m-hafnium oxide, complex formed by O-site S and Hf-site Sn, charge 0, on the O site with 3 Hf at 2.04 to 2.14 Å, atom: Sn with 5 O at 2.01 to 2.20 Å and 1 S at 2.31 Å, part of the defect / r²SCAN / ground-state partial charge on tin from Bader analysis 2.38 e
zinc-blende CdTe (F-43m), Mo on Cd's site, net spin 2 μB at charge +2 and 3 μB at charge +1 / HSE06 + one-dimensional multiphonon theory (remark: from an extrapolated curve; such values missed their lab check badly, and real capture can be far faster) / direct MPE hole capture cross section at 300 K (initial charge +1) 6.9e-16 cm² / direct MPE hole capture cross section at 150 K (initial charge +1) 3.5e-16 cm² / direct MPE hole capture cross section at 450 K (initial charge +1) 8.5e-16 cm² / direct multiphonon rate coefficient for hole capture at T = 300 K into the defect with initial charge q = +1 9.1e-09 cm³/s / apparent activation energy E_σ for hole capture at charge +1, from the cross-section near 300 K 0.02 eV
H-terminated Si(001)-(2×1) except at the reaction site, reaction I* + H* → HI(g) (recombinative desorption) at the two atoms of one dimer (Si-I and Ge-H), in-plane supercell area 2.36 nm² / ωB97M-V//r²SCAN+rVV10 with a CCSD(T) cluster correction (remark: not checked against measurements) / energy of reaction to the separated products 2.85 eV / surface reaction energy excluding product desorption 2.39 eV / product desorption energy 0.46 eV
Cu2Al3 (P-3m1), free-standing 0.82 nm thick (11-20) film, 4 atomic layers, 300 K, current along [0001] / PBEsol on rescaled r²SCAN geometries (remark: not checked against measurements) / G_ball/W (ΔE_F = -0.2 eV) 5.83 G₀/nm / G_ball/W (ΔE_F = -0.1 eV) 5.16 G₀/nm / G_ball/W (ΔE_F = +0.1 eV) 6.38 G₀/nm / G_ball/W (ΔE_F = +0.2 eV) 6.13 G₀/nm
transition state for conversion of PtCl2(CO)2 and HBr into PtBrCl(CO)2 and HCl by homogeneous vapor-phase protonolysis, on the singlet potential energy surface / ωB97X-D3(BJ) / unsigned imaginary frequency ν_i 646 cm⁻¹ / overall charge on the first reactant's atoms by Hirshfeld (stockholder) partitioning 0.16 e
3C-SiC (F-43m), Re on C's site, charge +1, 2 unpaired electrons, Re relaxed off the site, no free-carrier scattering, 1e20 defects/cm³ / PBEsol (partly with r²SCAN force constants) + T-matrix and Boltzmann transport (remark: the same calculation in r2SCAN missed its lab check on dopants that give free carriers; the defect's scattering is probably a little low; leaves out scattering by the defect's spin or reorientation; from a small supercell, whose images affect the defect strongly) / reduction in lattice thermal conductivity at 300 K 75 % / thermal resistivity increment ΔW (300 K) 6.1 m K/kW
rock-salt SrO with 2 Ba for Sr in 16 formula units, one quasi-random cell, stress-free, space group Fmmm, pseudocubic axes a ≤ b ≤ c / PBEsol on r²SCAN+rVV10 geometries (remark: this method missed its lab check) / optical dielectric constant ε_opt (E ∥ a) 3.93 / high-frequency relative permittivity ε_∞ in the b direction 3.93 / optical dielectric constant along the c axis 3.93
beta-Ga2O3 (C2/m), Ca on Ga's site next to Fe on Ga's site, charge -1, spin 5/2, on the Ga site with 6 O at a mean 2.00 Å and the Ga site with 6 O at a mean 2.00 Å, about C1 symmetry, nucleus: O with 2 Ga at 1.83 to 1.85 Å and 1 Fe at 1.99 Å, 1.99 Å from the atom with the most spin / DD-PBE0 on HSE06 geometries / Fermi contact hyperfine coupling a_iso of ¹⁷O -15.6 MHz / anisotropic ¹⁷O hyperfine coupling constant b (A∥ = a + 2b) -1.92 MHz / ¹⁷O C_Q 6.06 MHz / Voronoi atomic spin population ρ 0.093 electrons
underdense amorphous InGaZnO4 of density 5.24 g/cm³, Zn atom (neighbours O at 1.88, 1.89 and 1.93 Å; nearest metal Ga at 3.07 Å; 2.64 Å from the defect) at an O vacancy (charge +2; the missing O was bonded to 1 In, 1 Ga and 1 Zn; nearest metals Ga at 2.4 Å, In at 2.5 Å, Zn at 2.6 Å, Ga at 2.8 Å and Zn at 3.3 Å) / LAK on r²SCAN geometries (remark: such values missed their lab check; a learned potential made the glass) / ⁶⁷Zn quadrupole coupling constant (C_Q) 56.8 MHz / η_Q 0.13
layer of atomic O on the N-terminated ε-TaN(10-11) surface, 9.5 at./nm² of O / RPBE on rescaled rev-vdW-DF2 geometries (remark: the same calculation in rev-vdW-DF2 missed its lab check on pure metals; the layer reconstructs the surface, and other reconstructions may be lower; metastable, as a structure with a displaced host atom lies lower) / mean adsorption energy per adsorbed O atom with respect to gaseous H2O minus H2, negative = exothermic -1.03 eV
Si(100)-(2×1), with one F on each dimer atom, one impact of a neutral 25 eV Cl atom, incident along the normal, aimed at a point 0.1 Å from the highest Si atom, on a line that passes 0.59 Å from F 1.5 Å above the top and 0.10 Å from Si at the top, slab at 0 K, at the moment of the greatest force on the projectile / PBEsol on r²SCAN geometries (remark: not checked against measurements; one trajectory, not a mean) / potential energy V (zero for the slab at rest with the projectile far away) 7.37 eV
short-circuited RuAl(110)/Hf0.5Zr0.5O2(001)/RuAl(110) capacitor with a ferroelectric Pca2_1 film, 8 cation planes thick, ordered alloy, CsCl-type RuAl strained to fit the film, abrupt single-domain model, polarization counted from cubic fluorite, with 1/2 O added and 1/2 H added for each outermost cation at its top interface / r²SCAN+rVV10 (remark: not checked against measurements; such voltages were far off in lab checks, mostly with the wrong sign) / built-in bias V_bi (TE minus BE electron barrier, D = 0) 0.06 V
SiO2/Si3N4 interface, Si atom (bonded to 2 O at 1.62 to 1.63 Å, 1 N at 1.73 Å and 1 Si at 2.38 Å; 1.4 Å from the defect's centre; 0.5 Å into the amorphous SiO2 from the interface) at an O vacancy (charge 0; 0.4 Å into the amorphous SiO2 from the interface) in a stack / HSE06 ΔSCF (remark: atoms' shifts narrowly missed their lab check; one small model of the interface; the frozen core made Si's shifts 12% too large in test molecules; includes this model's interface dipole) / Si 2p core-level shift with respect to the mean binding energy in the interior of a-Si3N4 without the defect 0.15 eV
α-Al2O3(0001) slab with a fluorinated surface holding 10.2 F per nm², reaction AlI* + F* + SiI4(g) → AlI2* + SiFI3(g) at a top Al atom (originally bonded to 3 F and 3 O), rebuilt surface, 1.37 nm² simulation cell / rev-vdW-DF2//r²SCAN+rVV10 (remark: not checked against measurements; a state may be metastable; the surface has many rebuilt forms, and lower ones may exist) / reaction energy of ligand uptake 0.14 eV
cubic AlIr (Pm-3m), free-standing 5.08 nm thick (110) film, 24-monolayer film, J ∥ [001], 300 K / PBEsol on rescaled r²SCAN geometries (remark: not checked against measurements) / G_ball/W (ΔE_F = -0.2 eV) 25.0 G₀/nm / G_ball/W (ΔE_F = -0.1 eV) 25.1 G₀/nm / G_ball/W (ΔE_F = +0.1 eV) 25.3 G₀/nm / G_ball/W (ΔE_F = +0.2 eV) 32.3 G₀/nm
homogeneous gas reaction RuOF4 + SiF2 → RuO(SiF3)F3 (bond insertion) / CCSD(T)//ωB97X-D3(BJ) (ωB97X-V for some structures) (remark: the same calculation in ωB97M-V missed its lab check on activation energies; its basis overbinds saddles with such heavy atoms, so the barrier is probably too low) / enthalpy barrier at 298 K with respect to the free reactants on the singlet potential energy surface -5.3 kJ/mol
β-Si3N4(10-10) with 4.5 NH2/nm² and 4.5 NH/nm², band of the antisymmetric C-H stretch of CH3 bonded to N (the 3rd highest in wavenumber of 3 such; one mode per cell) at the reacting site after the step N-H* + Hf(NMe2)4 → N-Hf(NMe2)3* + HNMe2, 1.3 nm² per periodic cell / PBEsol (remark: not checked against measurements; the product may have lower forms) / per-cell infrared absorption intensity for light polarized normal to the surface 12 km/mol
C-type dysprosium oxide, interstitial Cr atom, under the most favourable growth conditions for the dopant, Δμ_Cr = 0 eV relative to the elemental phase / r²SCAN with HSE06 band edges (remark: a lower state may be missing; the defect may not keep this charge in a larger cell; an unsure finite-size correction; the guest's 4f shell is frozen; not checked against measurements) / E_form at the VBM (q = +6) -6.81 eV
fluorinated m-ZrO2(-111) with 18.0 F/nm², reaction Zr* + 4 F* + 4 H2O(g) → Zr vacancy + Zr(OH)4(g) + 4 HF(g) at a top Zr atom (originally bonded to 6 F; already out on the surface, 6.4 Å from its lattice site), rebuilt surface, 1.33 nm² simulation cell / HSE06-D3(BJ)//r²SCAN+rVV10 (remark: r2SCAN+rVV10 missed its lab check on which materials etch; the surface has many rebuilt forms, and lower ones may exist; the surface is metastable, as it has a lower form) / overall reaction energy, normalized per atom removed 4.69 eV
tetragonal (P42/nmc) HfO2 with Ce on 12.5% of the cation sites, clamped to the polar phase's (001) plane at 0% biaxial strain, in its own lowest orientation, one quasi-random Hf28Ce4O64 cell / PBEsol (remark: the same calculation in r2SCAN+rVV10 missed its lab check; the tetragonal cell is distorted, and is tetragonal only on average) / relative energy (polar Pca2_1 film = 0) 47.0 meV per formula unit
zircon-type hafnium silicate, complex formed by O-site F and a Si antisite on the Hf site, charge +1, atom: F with 1 Si at 1.65 Å and 1 Hf at 2.44 Å, part of the defect / PBEsol ΔSCF on r²SCAN geometries (remark: such values missed their lab check, which had only other elements) / F 1s binding energy minus that of fluorine substituting for oxygen in charge state +1 -0.86 eV
cristobalite-like GeSe2 (I-42d), Ru on Ge's site / HSE06 (remark: a lower state may be missing) / free-to-bound emission linewidth at 300 K (hole capture in charge state -1) 0.34 eV
amorphous In-Ga-Zn-O (In:Ga:Zn = 5:1:6), O atom (bonded to 1 In and 3 Zn; 3.82 Å from the defect) at an O vacancy holding one H (charge -1; as H on metal; the missing O was bonded to 2 In and 2 Zn; nearest metals Zn at 1.8 Å, In at 1.9 Å, In at 1.9 Å, Zn at 2.5 Å and Zn at 3.1 Å) / r²SCAN (remark: not checked against measurements; a learned potential made the glass; the structure isn't a minimum in HSE06; metals trap two of the electrons, and in HSE06 such forms are almost never as stable as charge +1; without the cell's charged background, about 0.2 eV higher per unit of positive charge; with the core hole its sign may differ) / O 1s binding energy shift in the initial-state approximation, relative to the O mean in the pristine film -0.08 eV / initial-state oxygen 1s core-electron binding energy minus that of the same atom without the defect 0.09 eV
wurtzite GaN (P63mc), Cu on Ga's site, charge -2, atom: Cu with 4 N at 2.03 to 2.08 Å, part of the defect / r²SCAN / ground-state partial charge on copper from Bader analysis 0.58 e